{"compound": "elementary step Me-amd_ads + H2O_ads → HMe-amd_ads + OH_ads on the (10-11) facet of Ru", "system": "HMe-amd: N,N'-dimethylacetamidine, Me-amd: N,N'-dimethylacetamidinate", "method": "harmonic transition-state theory on optB88-vdW//rev-vdW-DF2", "remark": "the same calculation in rev-vdW-DF2 missed its lab check on barriers", "log10(k_f/s⁻¹) at 200 °C, per site at unit coverages": 7.0, "log10(k_f/s⁻¹) at 300 °C, per site at unit coverages": 7.8, "log10(k_f/s⁻¹) at 400 °C, per site at unit coverages": 8.2, "log10 of the backward rate constant in site⁻¹ s⁻¹ at 300 °C and unit coverages": 6.7}
{"compound": "bond scission of adsorbed COH that gives CO* and H* on molybdenum (321)", "method": "harmonic transition-state theory on optB88-vdW//rev-vdW-DF2", "remark": "the same calculation in rev-vdW-DF2 missed its lab check on barriers", "log10 of the forward rate constant in s⁻¹ at 200 °C": 9.3, "log10 of the forward rate constant in s⁻¹ at 300 °C": 9.9, "log10 of the forward rate constant in s⁻¹ at 400 °C": 10.4, "log10 of the backward rate constant in site⁻¹ s⁻¹ at 300 °C and unit coverages": -2.4}